Simulation summary

[r2SCAN+rVV10] Ba(SCN)Cl·H2O (Pnma, orthorhombic): 11 component of the elastic stiffness tensor in Voigt notation = 63.6 GPa, 12 component of the elastic stiffness tensor in Voigt notation = 22.0 GPa, 13 component of the elastic stiffness tensor in Voigt notation = 19.9 GPa, 22 component of the elastic stiffness tensor in Voigt notation = 50.4 GPa, 23 component of the elastic stiffness tensor in Voigt notation = 21.3 GPa, 33 component of the elastic stiffness tensor in Voigt notation = 33.6 GPa